amorphous InGaZnO_x (In/Ga/Zn molar ratio 5/1/6), Zn atom (neighbours O at 1.94, 2.00 and 2.01 Å; H at 1.73 Å; nearest metal Zn at 2.99 Å; 1.73 Å from the defect) at an O vacancy holding two H (charge 0; as two H on metals; the missing O was bonded to 4 Zn; nearest metals Zn at 1.9 Å, Zn at 1.9 Å, Zn at 1.9 Å, Zn at 2.2 Å and Ga at 3.5 Å) | r²SCAN ΔSCF (remark: not checked against measurements; a learned potential made the glass) | ΔBE(Zn 2p) relative to the Zn mean in the defect-free film 0.25 eV